formula & symmetry & theory & result \\
\hline
BaUO2Br6 & P-1 & hybrid DFT (HSE06) & calculated min. direct gap 2.81 eV \\
Nb-Mn-Co compound NbMnCo₂ & Fm3̄m & DFT (PBEsol) & ρel-ph (T = 300 K, lowest-resistivity direction) 15.73 micro-ohm cm; mean spin polarisation of the phonon-limited current -28 %; absolute value of the average spin polarisation of the phonon-limited current 28 %; largest phonon-limited transport spin polarisation along any direction 28 % \\